* tetragonal MgCdZn₆S₈ (P4̄2m), Bi_Zn defect (site 1 of 3), 1 in 12: r2SCAN net spin magnetic moment per cell 1 Bohr magnetons, largest atomic spin magnetic moment 0.289 Bohr magnetons
* ε-InSe, Sn_Se defect (site 1 of 2), 1 in 16: PBEsol+SOC (remark: doubtful: the moment doesn't fit the electron count, so bands are partly filled on this k-mesh) net spin magnetic moment per cell 1.653 Bohr magnetons, largest atomic spin magnetic moment 0.316 Bohr magnetons, largest magnitude of the atomic orbital moment μL 0.007 Bohr magnetons
* cubic LiTl₂FeF₆ (Fm3̄m), neutral Fᵢ defect, 30-atom cell: r²SCAN+rVV10 net spin magnetic moment per cell 16 Bohr magnetons, largest atomic spin magnetic moment 4.145 Bohr magnetons
* cubic CrAl (Fd3̄m), Fe_Cr defect, 1 in 16: PBEsol (remark: doubtful) net spin magnetic moment per cell 2.002 Bohr magnetons, largest atomic spin magnetic moment 1.184 Bohr magnetons
* trigonal In₃AlP₂As₂ (P3m1), neutral Alᵢ defect, 32-atom cell: PBEsol (remark: doubtful) net spin magnetic moment per cell 0.104 Bohr magnetons, largest atomic spin magnetic moment 0.006 Bohr magnetons
* monoclinic In₄Al₃P₄As₃ (Cm), Ge_P defect (site 3 of 4), 1 in 12: HSE06 (remark: doubtful) net spin magnetic moment per cell 0.000 Bohr magnetons, largest atomic spin magnetic moment 0.000 Bohr magnetons
* cubic RbVN₂ (Fd3̄m), neutral Va_N defect, 32-atom cell: r2SCAN (remark: doubtful: the moment doesn't fit the electron count, so bands are partly filled on this k-mesh) net spin magnetic moment per cell 0.867 Bohr magnetons, largest atomic spin magnetic moment 0.129 Bohr magnetons
* CdBr₂, Tl_Cd defect in a sheet, 1 in 12: LDA (remark: doubtful: the moment doesn't fit the electron count, so bands are partly filled on this k-mesh) net spin magnetic moment per cell 0.891 Bohr magnetons, largest atomic spin magnetic moment 0.232 Bohr magnetons
* monoclinic In₂Ga₂SSe₃ (Pm), neutral V_Ga defect (next to 1 Ga, 2 S and 1 Se), 32-atom cell: BEEF-vdW (remark: doubtful: the moment doesn't fit the electron count, so bands are partly filled on this k-mesh) net spin magnetic moment per cell 0.663 Bohr magnetons, largest atomic spin magnetic moment 0.095 Bohr magnetons
* tetragonal KTlTe₂ (I4/mcm), Sb_Te defect, 1 in 16: PBEsol net spin magnetic moment per cell 1 Bohr magnetons, largest atomic spin magnetic moment 0.355 Bohr magnetons
* orthorhombic Cu₂ZnSiS₄ (Pmn2₁), Ta_Zn defect, 1 in 4: mBEEF net spin magnetic moment per cell 1.001 Bohr magnetons, largest atomic spin magnetic moment 0.671 Bohr magnetons
* MnAg3Se4 (I-42m), Fe substituting for Mn, 1 in 4: HSE06 net spin magnetic moment per cell 9.058 Bohr magnetons, largest atomic spin magnetic moment 3.908 Bohr magnetons
* Na₂MgAlF₇ weberite, neutral V_F defect (next to 1 Al and 1 Mg), 44-atom cell: optPBE-vdW net spin magnetic moment per cell 1.001 Bohr magnetons, largest atomic spin magnetic moment 0.089 Bohr magnetons
* tetragonal Sr₃CaFe₄O₁₂ (P4/mmm), neutral V_Sr defect (site 2 of 3), 40-atom cell: HSE06 (remark: doubtful) net spin magnetic moment per cell 30 Bohr magnetons
* monoclinic ZrSSe (Pm), Ta_Zr defect (next to 4 S and 2 Se), 1 in 8: rVV10 (remark: doubtful: the moment doesn't fit the electron count, so bands are partly filled on this k-mesh) net spin magnetic moment per cell 0.629 Bohr magnetons, largest atomic spin magnetic moment 0.204 Bohr magnetons
* hexagonal LiNbO₂ (P6₃/mmc), Mn_Li defect, 25% Mn: r²SCAN+rVV10 net spin magnetic moment per cell 4 Bohr magnetons, largest atomic spin magnetic moment 3.559 Bohr magnetons